Simulation summary

## In3Al4N7 [Imm2], C substituting for N (next to 3 Al and 1 In), 1 in 14
DFT (LDA) results
remark: doubtful: the moment doesn't fit the electron count, so bands are partly filled on this k-mesh
net spin moment of the cell: 0.881 μB
largest spin moment on one atom: 0.454 μB

## GaAl<sub>6</sub>As<sub>7</sub> [No. 146], Vac<sub>Al</sub><sup>×</sup> defect (site 1 of 2), 56-atom cell
DFT-r2SCAN results
calculated widest gap near the Fermi level: 1.199 eV
calculated gap between filled and empty levels: 0.254 eV

## PbSn<sub>2</sub>SSe<sub>2</sub> [No. 139], (110) slab, 11.8 Å film
DFT-HSE06 results
remark: doubtful: it includes the strain energy of another functional's geometry
surface energy: 0.06 J/m²

## SrScAgSeTe<sub>2</sub> [No. 63], (110) slab, 8.1 Å film
DFT-r2SCAN results
electron affinity: 3.56 eV

## CdSnS<sub>2</sub> [No. 186], (11-20) slab, 4.0 Å film
DFT-r2SCAN results
ionization potential: 5.48 eV

## In<sub>5</sub>AlAsSb<sub>5</sub> [No. 8], Vac<sub>Sb</sub><sup>×</sup> defect (site 3 of 5), 36-atom cell
DFT-r2SCAN results
calculated widest gap near the Fermi level: 0.344 eV
calculated gap between filled and empty levels: 0.000 eV

## Ag<sub>2</sub>HPS<sub>4</sub> [No. 1], As<sub>P</sub> defect, 1 in 4
DFT-r2SCAN results
substitution energy: 0.97 eV

## InGa<sub>3</sub>As<sub>2</sub>Sb<sub>2</sub> [No. 25], Vac<sub>Ga</sub><sup>×</sup> defect (site 1 of 2), 32-atom cell, from the pure elements
PET-OMat-S (machine-learned potential) results
defect formation energy: 2.07 eV

## CsPbTlBr6 [P312]
DFT-r2SCAN results
volume: 43.8 Å³ per atom

## Mg<sub>3</sub>Hg<sub>2</sub>SeTe<sub>4</sub> [No. 8]
DFT-r2SCAN results
calculated band gap: 0.77 eV

## Mg3Si2 [P4/mbm]
TM results
calculated band gap: 0.00 eV

## CsSrBiBr6 [P312]
PET-OMAD-S+D3(BJ) (machine-learned potential) results
remark: doubtful: it relaxed to a cell whose proportions differ from the given one's by over 8%
bulk modulus: 14 GPa

## Pt<sub>9</sub>Pd<sub>2</sub>Sb [No. 123]
DFT-r2SCAN results
density of states within about 0.4 eV of the Fermi level: 1.154 states/eV per atom

## CaCdZnNAs [No. 11]
M06-2X results
remark: doubtful: the cells may differ in a second way, such as a distortion that only some of them made, so their differences needn't come from the stated change
calculated band gap: 2.89 eV

## Sc<sub>5</sub>PS<sub>4</sub> [No. 71], Vac<sub>Sc</sub><sup>×</sup> defect (site 3 of 3), 30-atom cell, from the pure elements
DFT-r2SCAN results
defect formation energy: 2.04 eV

## TiTaWRu [No. 99], (110) slab, 13.3 Å film
DFT-PBEsol results
surface energy: 3.02 J/m²

## Y<sub>2</sub>VIr<sub>3</sub> [No. 166]
DFT-PBEsol results
density of states within about 0.4 eV of the Fermi level: 0.608 states/eV per atom

## Pd2InGa [P4/mmm], (110) surface, 4.3 Å film
DFT-PBEsol results
density of states within about 0.2 eV of the Fermi level: 0.466 states/eV per atom

## Ca<sub>2</sub>HfO<sub>4</sub> [No. 55], (100) slab, 5.7 Å film
HISS results
ionization potential: 6.49 eV

## CsVCl<sub>6</sub> [No. 12]
DFT-HSE06 results
volume: 33.5 Å³ per atom

## Cr<sub>3</sub>C<sub>2</sub> [No. 63], W<sub>Cr</sub> defect (site 1 of 2), 1 in 18
BEEF-vdW results
density of states within about 0.4 eV of the Fermi level: 0.785 states/eV per atom

## Zr2TiSi2 [P4/mbm], (100) surface, 6.8 Å film
DFT-r2SCAN results
surface energy: 2.46 J/m²

## ScNiSi<sub>3</sub> [No. 65], (100) slab, 7.6 Å film
BEEF-vdW results
work function: 4.80 eV

## Mg<sub>4</sub>Ag<sub>3</sub>Ga [No. 123], In<sub>Mg</sub> defect (8-fold site), 1 in 16
DFT-HSE06 results
remark: doubtful
substitution energy: 0.36 eV